Compound, System, Theory, Remark, Result
OH-terminated amorphous SiO2 (4.1 OH nm⁻²), "Mo(C6H6)2 adsorbed on a full inhibitor layer of bis(dimethylamino)dimethylsilane (bound by SiMe2(NMe2)2 + H* → SiC4H12N* + C2H7N; 2.1 per nm²), supercell area of 1.45 nm²", optB88-vdW//r2SCAN+rVV10, not checked against measurements; a structure isn't fully relaxed; one patch of a glass that a learned potential made; the slab has a lower form, non-dissociative adsorption energy (negative if bound) -1.00 eV
"aqueous conversion of [Sc(NO3)(H2O)5]²⁺ (pentagonal bipyramidal, singlet, ligand bound by 2 O) to [Sc(NO3)(H2O)7]²⁺ (square antiprismatic, singlet, ligand bound by 1 O)", "balanced by liquid water; ligand, in any protonation state: nitrate", r2SCAN-D4/SMD//B3LYP-D4 with no outer waters, not checked against measurements, ΔG⦵ at 25 °C 27.7 kJ mol⁻¹